[r2SCAN meta-GGA] Sr2NiZn7 (P-4m2): average partial charge on strontium by Bader partitioning = 1.38 e, average partial charge on nickel by Bader partitioning = -0.50 e, average partial charge on zinc by Bader partitioning = -0.32 e
[r2SCAN meta-GGA] Ba2Pd4SnAs3 (P-4m2, No. 115): Ba 5d projected DOS at the Fermi level (states/eV per Ba atom) = 0.43, Pd 4d projected DOS at the Fermi level (states/eV per Pd atom) = 0.41, Sn 5s projected DOS at the Fermi level (states/eV per Sn atom) = 0.11, Sn 5p projected DOS at the Fermi level (states/eV per Sn atom) = 0.44, As 4s projected DOS at the Fermi level (states/eV per As atom) = 0.043, As 4p projected DOS at the Fermi level (states/eV per As atom) = 0.64
[r2SCAN+rVV10] LaCuMgTe3 (P21/m, No. 11): stiffness coefficient c44 = 25.1 GPa, stiffness coefficient c55 = 24.9 GPa, stiffness coefficient c66 = 31.9 GPa, stiffness coefficient c15 = -4.1 GPa, stiffness coefficient c25 = -2.4 GPa, stiffness coefficient c35 = -5.7 GPa
[r2SCAN meta-GGA] Mg2Ir3Sn (Cmmm, No. 65): optical dielectric constant (real part, 633 nm) = -0.44, imaginary relative permittivity (2nk) at 633 nm = 18
[r2SCAN meta-GGA] La2YRh4Sn3 (P-4m2, No. 115): Bader volume averaged over La sites = 23.2 Å^3, Bader volume averaged over Y sites = 15.7 Å^3, Bader volume averaged over Rh sites = 23.8 Å^3, Bader volume averaged over Sn sites = 22.4 Å^3
[r2SCAN shifted to the HSE06 gap+SOC] CsRbPbBr4 (I4mm, No. 107): refractive index perpendicular to the c axis at 589 nm = 2.13, c-axis refractive index at 589 nm = 1.96
[r2SCAN meta-GGA] KReF6 (R-3m, No. 166): K 3p electron count per atom (filled states) = 6.0, band center ε_3p − E_VBM of occupied K states = -12.34 eV, Re 5d electron count per atom (filled states) = 4.0, band center ε_5d − E_VBM of occupied Re states = -5.13 eV, F 2p electron count per atom (filled states) = 5.5, band center ε_2p − E_VBM of occupied F states = -5.20 eV
[r2SCAN meta-GGA] MoFe4Ni (F-43m, No. 216): magnetization M = 1.3 μB/atom
[r2SCAN meta-GGA] VFe9Al2 (P4/mmm, No. 123): μ_0M_s = 1.56 T, Fermi-level spin polarization = -50 %
[r2SCAN+U] Na2Mn(SO4)2 (C2/c, No. 15): hydrostatic pressure coefficient of the energy gap = 60.0 meV/GPa, calculated change in band gap per unit volumetric strain = -2.64 eV, calculated hydrostatic deformation potential of the lowest direct gap (dE/d ln V) = -2.58 eV, d(log moment)/d(log volume) = 0.01, incompressibility K = 44.0 GPa
[r2SCAN meta-GGA] CoSn (Pnma, No. 62): nearest-neighbour bond length d(Co–Sn) = 2.54 Å
[r2SCAN meta-GGA] La7Ru2Ag2 (Imm2, No. 44), 99Ru Mössbauer effect: Ru isomer shift δ (vs. Ru metal) = 0.17 mm/s, quadrupole coupling eQV_zz at the Ru site = -0.52 mm/s, ruthenium electric field gradient (V_zz) = -6.66 ×10²¹ V/m², η_Q(Ru) = 0.84
[r2SCAN+SOC] CsLiSeCl6 (P312, No. 149): valence-band spin-splitting energy = 16 meV, CB spin splitting = 200 meV
[r2SCAN+U] RbNp2Br11 (Ibam, No. 72): ΔE_hull = 121 meV per atom, ρ = 3.89 g cm⁻³
[r2SCAN meta-GGA] CaNiAuSi2 (I-4m2, No. 119) (remark: metallic, and in good metals electrons carry most of the heat): bulk-to-shear modulus ratio = 2.28, longitudinal speed of sound = 5.07 km/s, S-wave velocity V_S = 2.67 km/s, average speed of sound = 2.99 km/s, Debye characteristic temperature = 346 K, minimum phonon thermal conductivity = 0.88 W/(m·K)
[r2SCAN+rVV10] La6SnS4 (Cmcm, No. 63): site-projected magnetic moment of Sn = -0.03 Bohr magnetons
[r2SCAN shifted to the HSE06 gap] Ac2N2Te (C2/c, No. 15): calculated absorption onset energy minus bandgap = 0.44 eV, direct-transition absorption onset at α = 10 × 10⁴ cm⁻¹ = 2.83 eV, direct optical absorption coefficient α at λ = 589 nm = 1.9 per μm, ideal solar cell efficiency for a 0.5 μm thick absorber with direct absorption only = 18.1 %
[r2SCAN shifted to the HSE06 gap] Rb2Ti6O13 (C2/m): direct-transition absorption onset at α = 1 × 10⁴ cm⁻¹ = 4.50 eV, calculated absorption onset energy minus bandgap = 0.15 eV, direct-transition absorption onset at α = 10 × 10⁴ cm⁻¹ = 4.68 eV, direct optical absorption coefficient α at λ = 589 nm = 0.00 per μm, ideal solar cell efficiency for a 0.5 μm thick absorber with direct absorption only = 0.0 %
[r2SCAN+rVV10] Rb3LiU2Se6 (C2/m, No. 12): U-projected spin moment magnitude from a calculation with spin-orbit coupling = 1.90 Bohr magnetons, net spin magnetisation including spin-orbit coupling = 3.77 μB per formula unit
[r2SCAN meta-GGA] Y3NiAl3Ge2 (P-62m, No. 189): resistivity–mean free path product along the worst axis = 30.2 ×10⁻¹⁶ Ω m²
[r2SCAN+U+rVV10] KCuMn2Br8 (P-3): K 3p electron count per atom (filled states) = 6.0, occupied K 3p band center relative to the Fermi level = -12.70 eV, Cu 3d electron count per atom (filled states) = 9.4, occupied Cu 3d band center relative to the Fermi level = -3.18 eV, Mn 3d electron count per atom (filled states) = 5.2, occupied Mn 3d band center relative to the Fermi level = -3.40 eV
[r2SCAN meta-GGA] Mg3ZnIn2 (Ibam): ω_p = 5.96 eV, root-mean-square Fermi velocity = 9.77 ×10⁵ m/s, ρλ = 14.5 ×10⁻¹⁶ Ω m², ω_p,min = 4.74 eV, largest intraband plasma frequency = 6.58 eV, product of resistivity and electron mean free path along the most favourable axis = 12.6 ×10⁻¹⁶ Ω m²
[r2SCAN meta-GGA] MgIrGe (P4/nmm): resistivity–mean free path product along the worst axis = 19.6 ×10⁻¹⁶ Ω m²
[r2SCAN meta-GGA] SrCu2GeP (I4mm): resistivity–mean free path product along the worst axis = 23.0 ×10⁻¹⁶ Ω m²